First-principles data

beta-Ga2O3 in C2/m, monoclinic, vanadium replacing gallium, at the Ga site with 6 O neighbors (average distance 2.00 Å), spin moment 0 μB in the +2 charge state and 1 μB in the +1 charge state, with the +2 charge state in a metastable structure by r2SCAN (remark: the host also self-traps holes; such barriers missed their lab check, and real ones can be far lower) -> classical barrier to hole trapping by the defect in charge state +1, from configuration-coordinate curves 0.01 eV, Marcus activation energy for hole capture by the defect in charge state +1 0.02 eV
Si, carbon interstitial (C_{i}), total magnetization (μB): 1 for q = +1, 0 for q = 0 by HSE06 (remark: such barriers missed their lab check, and real ones can be far lower) -> classical barrier to electron trapping by the defect in charge state +1, from configuration-coordinate curves 1.25 eV, Eb (Marcus), electron capture, q = +1 1.19 eV, classical barrier to hole trapping by the defect in charge state 0, from configuration-coordinate curves 0.14 eV, Marcus activation energy for hole capture by the defect in charge state 0 0.11 eV